Simulation summary

r2SCAN+rVV10 predicts that epitaxial Fe strained to the in-plane lattice of Rh(111) (3-monolayer film) (remark: the slab's magnetism may be an artefact) has a work function of 4.67 eV, a shortest distance from the first layer to substrate Rh of 2.56 Å, a Bader charge per atom of the first layer of 0.26 e, a magnitude of the top layer's Hirshfeld spin moment per atom of 2.99 μB and a top layer's d-band centre relative to the Fermi level of -1.22 eV.
r2SCAN+rVV10 gives a tantalum film strained to the in-plane lattice constant of bare cubic TaN(100) (2-monolayer film) (remark: a soft, vacancy-free slab, unlike the real crystal; the slab's layers can slide, which moves energies by 0.2 eV) a work function of 4.39 eV, a shortest distance from the first layer to substrate N of 2.22 Å, a Bader charge per atom of the first layer of 0.37 e, a magnitude of the top layer's Hirshfeld spin moment per atom of 0.00 μB and a top layer's d-band centre relative to the Fermi level of 0.74 eV.
RPBE//r2SCAN+rVV10 predicts that initially bare CoSi2(111), ending in a Si-Co-Si trilayer, after adsorbing 12.8 H per nm² (simulation cell with a 1.10 nm² cross-section parallel to the surface) has a work function of 4.57 eV and a change in work function from the unmodified surface of -0.48 eV.
r2SCAN+rVV10 predicts that epitaxial Ni strained to the in-plane lattice of Pd(111) (3-monolayer film) (remark: the program warned about an electronic state; the slab's magnetism may be an artefact) has a work function of 4.37 eV, a shortest distance from the first layer to substrate Pd of 2.57 Å, a Bader charge per atom of the first layer of 0.19 e, a magnitude of the top layer's Hirshfeld spin moment per atom of 0.98 μB and a top layer's d-band centre relative to the Fermi level of -1.77 eV.
PBEsol on rescaled r2SCAN geometries gives a substrate-free layer, 3.01 nm thick, parallel to the (111) plane of Ru-Al compound RuAl [Pm-3m] (35-atomic-layer slab with two Al-terminated surfaces) (remark: this method missed its lab check on elements' work functions) a work function of 4.55 eV.
PBEsol on rescaled r2SCAN geometries predicts that an unsupported Ø 0.75 nm nanowire with [111] axial orientation, made of rhodium silicide (RhSi) [P2₁3] (Rh₁₄Si₁₄ per period, 28 atoms in total) (remark: this method missed its lab check on elements' work functions; partly reconstructed from the ideal cut; counted from a Fermi level inside its gap) has a work function of 4.70 eV.
r2SCAN+rVV10 predicts that epitaxial Re strained to the in-plane lattice of V(100) (1 ML) (remark: the slab's magnetism may be an artefact) has a work function of 4.28 eV, a shortest distance from the first layer to substrate V of 2.47 Å, a Bader charge per atom of the first layer of -0.81 e, a magnitude of the top layer's Hirshfeld spin moment per atom of 0.01 μB and a top layer's d-band centre relative to the Fermi level of -0.40 eV.
r2SCAN+rVV10 predicts that an inhibitor layer of butanethiol (bound by BuSH → C4H9S* + ½ H2) on bare Cu(110) (1.08 nm² cell, 0.9 molecules per nm²) has a work function of 4.06 eV.
rev-vdW-DF2 gives surface-bound HCOO on the (111) facet of nickel (0.85 nm² of surface per periodic cell) (remark: a forced packing, past saturation) a work function (10.6 per nm²) of 6.80 eV and a mean Bader charge per adsorbate (10.6 per nm²) of -0.52 e.
DFT (r2SCAN) gives a free-standing 1.02 nm thick (100) film of RuSi [Pm-3m] (7 atomic layers, both faces Si-terminated) (remark: this method missed its lab check on elements' work functions; magnetic here, unlike the bulk, perhaps spuriously) a work function of 5.14 eV.
r2SCAN+rVV10 gives initially bare NiAl(110), after adsorbing 1.1 S per nm² (0.92 nm² cell) (remark: this method missed its lab check on level shifts) a work function of 4.93 eV and a change in work function from the unmodified surface of 0.06 eV.
r2SCAN+rVV10 gives epitaxial Mo strained to the in-plane lattice of W(100) (1 ML) (remark: the slab's magnetism may be an artefact) a work function of 3.89 eV, a shortest distance from the first layer to substrate W of 2.63 Å, a Bader charge per atom of the first layer of -0.11 e, a magnitude of the top layer's Hirshfeld spin moment per atom of 0.00 μB and a top layer's d-band centre relative to the Fermi level of 0.10 eV.
rev-vdW-DF2 gives surface-bound N(CH₃)₃ on the (111) facet of rhodium (1.01 nm² of surface per periodic cell) a work function (1.0 per nm²) of 4.21 eV, a mean Bader charge per adsorbate (1.0 per nm²) of 0.16 e, a work function (2.0 per nm²) of 3.48 eV, a mean Bader charge per adsorbate (2.0 per nm²) of 0.09 e, a work function (3.0 per nm²) of 3.03 eV and a mean Bader charge per adsorbate (3.0 per nm²) of 0.06 e.
PBEsol on rescaled r2SCAN geometries gives an unsupported Ø 1.26 nm nanowire with [110] axial orientation, made of tungsten silicide (WSi₂) [I4/mmm] (W₁₄Si₂₈ per period, 42 atoms in total) (remark: this method missed its lab check on elements' work functions) a work function of 4.45 eV.
rev-vdW-DF2 gives a layer of C₆H₆ adsorbed on the silicon/titanium-terminated (131) face of TiSi₂ in the C54 structure (indexed with a < b < c) (1.84 nm² of surface per periodic cell) (remark: at best metastable in rev-vdW-DF2; a forced packing, past saturation) a work function (3.3 per nm²) of 3.33 eV and a mean Bader charge per adsorbate (3.3 per nm²) of -0.38 e.
r2SCAN+rVV10 predicts that an epitaxial Fe film lattice-matched in plane to fcc Co(100) (1 ML) has a work function of 4.99 eV, a shortest distance from the first layer to substrate Co of 2.53 Å, a Bader charge per atom of the first layer of 0.09 e, a magnitude of the top layer's Hirshfeld spin moment per atom of 2.93 μB and a top layer's d-band centre relative to the Fermi level of -1.22 eV.
RPBE on rescaled r2SCAN geometries predicts that a substrate-free layer, 1.16 nm thick, parallel to the (100) plane of Ir [Fm-3m] (6-atomic-layer slab, ordered F adsorption on the top side at a coverage of 6.7 × 10¹⁴ atoms/cm²) (remark: this method missed its lab check on elements' work functions) has a work function (mean of the top and bottom faces) of 5.78 eV.
rev-vdW-DF2 gives an adlayer of CN on Si-terminated PtSi(011) (axes b < a < c) (1.58 nm² cell) a work function (10.1 per nm²) of 8.22 eV and a mean Bader charge per adsorbate (10.1 per nm²) of -0.69 e.
rev-vdW-DF2 gives Al-terminated Al₃Ti(110) with an adlayer of C₂H₅ (1.4 nm² of surface per periodic cell) a work function (0.7 per nm²) of 4.35 eV, a mean Bader charge per adsorbate (0.7 per nm²) of -0.70 e, a work function (2.9 per nm²) of 4.41 eV, a mean Bader charge per adsorbate (2.9 per nm²) of -0.68 e, a work function (4.3 per nm²) of 4.42 eV and a mean Bader charge per adsorbate (4.3 per nm²) of -0.68 e.
RPBE on rescaled r2SCAN geometries gives a substrate-free layer, 0.57 nm thick, parallel to the (001) plane of tantalum phosphide (TaP) [I4₁md] (Ta-terminated upper face, dissimilar lower face, 4 atomic layers) (remark: this method missed its lab check on elements' work functions) a work function (mean of the top and bottom faces) of 4.60 eV.
rev-vdW-DF2 gives an adlayer of CO on Co(0001) (0.85 nm² cell) (remark: the surface itself rearranges; a forced packing, past saturation) a work function (16.5 per nm²) of 7.38 eV and a mean Bader charge per adsorbate (16.5 per nm²) of -0.27 e.
rev-vdW-DF2//r2SCAN+rVV10 gives initially clean Pt(111) after adsorption of 11.2 I atoms per nm² (simulation cell with a 0.80 nm² cross-section parallel to the surface) (remark: a rebuilt layer, which a real surface needn't reach; r2SCAN+rVV10 missed its lab check on level shifts; r2SCAN+rVV10's magnetism here may be an artefact) a work function of 6.09 eV and a change in work function from the unmodified surface of 0.16 eV.
r2SCAN+rVV10 predicts that epitaxial Rh strained to the in-plane lattice of Ni(110) (3-monolayer film) has a work function of 5.06 eV, a shortest distance from the first layer to substrate Ni of 2.52 Å, a Bader charge per atom of the first layer of -0.12 e, a magnitude of the top layer's Hirshfeld spin moment per atom of 0.11 μB and a top layer's d-band centre relative to the Fermi level of -1.88 eV.
r2SCAN+rVV10 gives epitaxial Pt strained to the in-plane lattice of W(110) (3-monolayer film) a work function of 5.81 eV, a shortest distance from the first layer to substrate W of 2.69 Å, a Bader charge per atom of the first layer of -0.39 e, a magnitude of the top layer's Hirshfeld spin moment per atom of 0.00 μB and a top layer's d-band centre relative to the Fermi level of -2.16 eV.
DFT (r2SCAN) gives an unsupported Ø 1.31 nm nanowire with [111] axial orientation, made of Al-Sc compound Al₃Sc [Pm-3m] (Al₄₂Sc₁₄ per period, 56 atoms in total) (remark: this method missed its lab check on elements' work functions) a work function of 3.84 eV.
r2SCAN+rVV10 gives Au single atom on freestanding graphene with a V_6 hole (one C6 ring removed) edged by 6 substitutional O atoms (adatom binding site, substrate supercell of 66 atoms) a work function (on the atom's side) of 4.44 eV.
r2SCAN+rVV10 predicts that epitaxial Al strained to the in-plane lattice of Rh(111) (2-monolayer film) (remark: the slab's magnetism may be an artefact) has a work function of 3.88 eV, a shortest distance from the first layer to substrate Rh of 2.51 Å and a magnitude of the top layer's Hirshfeld spin moment per atom of 0.00 μB.
r2SCAN+rVV10 predicts that pseudomorphic Al on Ir(111) (1 monolayer) has a work function of 4.55 eV, a shortest distance from the first layer to substrate Ir of 2.61 Å, a Bader charge per atom of the first layer of 1.13 e and a magnitude of the top layer's Hirshfeld spin moment per atom of 0.00 μB.
r2SCAN+rVV10 predicts that pseudomorphic Re on 1L-WSe₂ (3-monolayer film) has a work function of 4.53 eV, a shortest distance from the first layer to substrate Se of 2.49 Å, a Bader charge per atom of the first layer of 0.04 e, a magnitude of the top layer's Hirshfeld spin moment per atom of 0.77 μB and a top layer's d-band centre relative to the Fermi level of -0.97 eV.
rev-vdW-DF2 gives Ta single atom on pristine 1H-phase NbS₂ monolayer, free-standing (adatom binding site, substrate supercell of 48 atoms) a work function (on the atom's side) of 5.41 eV.
r2SCAN+rVV10 predicts that pseudomorphic Pd on TiN(111), with a full layer of O in the places of the next N (3 monolayers) (remark: an idealized termination) has a work function of 4.89 eV, a shortest distance from the first layer to substrate O of 2.18 Å, a Bader charge per atom of the first layer of 0.12 e, a magnitude of the top layer's Hirshfeld spin moment per atom of 0.45 μB and a top layer's d-band centre relative to the Fermi level of -1.67 eV.
rev-vdW-DF2//r2SCAN+rVV10 gives initially bare Ru(0001), after adsorbing 4.0 O per nm² (0.76 nm² cell) (remark: r2SCAN+rVV10 missed its lab check on level shifts) a work function of 5.43 eV and a change in work function from the unmodified surface of 0.19 eV.